Calculated properties

harmonic transition-state theory on r2SCAN+rVV10//rev-vdW-DF2 run on Si2H6* dissociation to SiH3SiH2* + H* on I/Mo(321) with 6.3 I atoms/nm², cell cross-section 1.11 nm^2 (remark: the same calculation in rev-vdW-DF2 missed its lab check on clean surfaces' barriers; the layer rearranges into a higher form than its reference, and a lower one may exist; an adsorbate has partly split; the saddle is mainly another motion than the bond's breaking) finished: log10 of the backward rate constant in site⁻¹ s⁻¹ at 300 °C and unit coverages = 3.4
harmonic transition-state theory on RPBE//rev-vdW-DF2 run on reaction Ir(MeCp)(cod)* → Ir(cyclo[CCH2CH2CHCHCH2CH2CH])(MeCp)* + H* on Ir(111), cod: 1,5-cyclooctadiene (remark: an adsorbate's ring lies on the surface, and has nearly left its metal; no saddle was found on the path) finished: log10 of the backward rate constant in site⁻¹ s⁻¹ at 300 °C and unit coverages = -9.9
harmonic transition-state theory on r2SCAN+rVV10//rev-vdW-DF2 run on NH3_ads + I_ads → NH2_ads + HI_ads on mixed Al/Cu-terminated η2-CuAl(001) (b < c < a) (remark: the same calculation in rev-vdW-DF2 missed its lab check on barriers) finished: log10 of the backward rate constant in site⁻¹ s⁻¹ at 300 °C and unit coverages = 9.4
harmonic transition-state theory on RPBE//rev-vdW-DF2 run on SiBr3Cl* → SiBr3* + Cl* on Si-terminated HfSi(210) (b < c < a) (remark: the path may rise further; only an estimate, as no saddle converged; further bonds break past the saddle) finished: log10 of the backward rate constant in site⁻¹ s⁻¹ at 300 °C and unit coverages = -6.7, reactive sticking coefficient at 300 °C (log10) = -6.4
harmonic transition-state theory on rev-vdW-DF2 run on the reaction SiI* + H* → HI* + Si* on Si-terminated NiSi2(111) precovered with 15.6 Si per nm², 1.15 nm² cell (remark: this method missed its lab check on clean surfaces' barriers; an adsorbed state may be short-lived; the surface itself rearranges; no saddle, and the path may rise further) finished: log10 of the backward rate constant in site⁻¹ s⁻¹ at 300 °C and unit coverages = 8.4
harmonic transition-state theory on rev-vdW-DF2 run on Ta(CH3O)5(NH2)* → Ta(CH3O)4(NH2)* + CH3O* on TaN(10-11) (ε phase, N-term.) (remark: this method missed its lab check on barriers; a bond is so stretched that an adsorbate may be little more than its pieces; an earlier saddle may be higher; no saddle was found on the path) finished: log10 of the backward rate constant in site⁻¹ s⁻¹ at 300 °C and unit coverages = -7.3
harmonic transition-state theory on rev-vdW-DF2 run on reaction Hf(NH2)Cp2* → HfCp2(NH)* + H* on Hf/N-terminated HfN(100) (remark: this method missed its lab check on barriers; an adsorbate's ring lies on the surface, and has nearly left its metal) finished: log10 of the backward rate constant in site⁻¹ s⁻¹ at 300 °C and unit coverages = -0.3
harmonic transition-state theory on rev-vdW-DF2 run on the reaction CH3CH2I* → CH2CH2I* + H* on Rh(111) precovered with 5.0 I per nm², 1.01 nm² cell (remark: this method missed its lab check on clean surfaces' barriers; an adsorbed state may be short-lived) finished: log10 of the backward rate constant in site⁻¹ s⁻¹ at 300 °C and unit coverages = 9.0
harmonic transition-state theory on RPBE//rev-vdW-DF2 run on AlH(CH3)2(ads) → AlH(CH3)(ads) + CH3(ads) on the Al-terminated (100) surface of RuAl at a CO precoverage of 11.2 nm⁻², cell cross-section 1.07 nm^2 (remark: the layer rearranges into a higher form than its reference, and a lower one may exist; an adsorbed state may be short-lived; the barrier may be too low, as DFT didn't follow the whole path) finished: log10 of the backward rate constant in site⁻¹ s⁻¹ at 300 °C and unit coverages = 7.4
harmonic transition-state theory on r2SCAN+rVV10//rev-vdW-DF2 run on reaction CH3OH* + O* → CH3O* + OH* on Ru(10-15) precovered with 8.9 O per nm², cell cross-section 1.35 nm^2 (remark: the same calculation in rev-vdW-DF2 missed its lab check on clean surfaces' barriers; the layer rearranges into a higher form than its reference, and a lower one may exist; the search may have missed a lower arrangement of the layer) finished: log10 of the backward rate constant in site⁻¹ s⁻¹ at 300 °C and unit coverages = 9.9
harmonic transition-state theory on optB88-vdW//rev-vdW-DF2 run on splitting of H2* into 2 H* on CoAl(110) terminated by both Al and Co, with Cl precoverage of 7.7 per nm², cell cross-section 0.91 nm^2 (remark: the same calculation in rev-vdW-DF2 missed its lab check on clean surfaces' barriers; the program warned about an electronic state) finished: log10 of the backward rate constant in site⁻¹ s⁻¹ at 300 °C and unit coverages = -4.4, log10 of the reactive sticking coefficient at 300 °C, neglecting site blocking by the layer = -12.3
harmonic transition-state theory on RPBE//rev-vdW-DF2 run on elementary step Si2H6(ads) → SiH3SiH2(ads) + H(ads) on CsCl-structured RuSi(110) terminated by both Ru and Si, at PF3 precoverage of 3.1 nm⁻², cell cross-section 0.97 nm^2 (remark: an adsorbate has partly split) finished: log10 of the backward rate constant in site⁻¹ s⁻¹ at 300 °C and unit coverages = 5.1
harmonic transition-state theory on r2SCAN+rVV10//rev-vdW-DF2 run on HCN* → CN* + H* on Ni/Si-terminated NiSi(111) (remark: the same calculation in rev-vdW-DF2 missed its lab check on barriers) finished: log10 of the backward rate constant in site⁻¹ s⁻¹ at 300 °C and unit coverages = 4.1
harmonic transition-state theory on r2SCAN+rVV10//rev-vdW-DF2 run on AlH(CH3)2Cl* → AlH(CH3)2* + Cl* on the Al-terminated NiAl(100) surface (remark: the same calculation in rev-vdW-DF2 missed its lab check on barriers) finished: log10 of the backward rate constant in site⁻¹ s⁻¹ at 300 °C and unit coverages = 8.4
harmonic transition-state theory on rev-vdW-DF2 run on reaction Ti(N(CH3)2)4* → Ti(N(CH3)2)3* + N(CH3)2* on Si-terminated C54-TiSi2(111) precovered with 8.8 Si per nm², cell cross-section 1.82 nm^2 (remark: this method missed its lab check on clean surfaces' barriers; the surface itself rearranges; the barrier may be far too high, as the path may not begin at the reactant's lowest pose; the search may have missed a lower arrangement of the layer) finished: log10 of the backward rate constant in site⁻¹ s⁻¹ at 300 °C and unit coverages = 3.1
harmonic transition-state theory on RPBE//rev-vdW-DF2 run on the reaction SiCl4* → SiCl3* + Cl* on Sc/Si-terminated ScSi(010) (axes c < a < b) (remark: it probably has a faster way to split; no saddle, as the path falls straight to the products; a reactant or product has no intact minimum) finished: log10 of the backward rate constant in site⁻¹ s⁻¹ at 300 °C and unit coverages = -16.0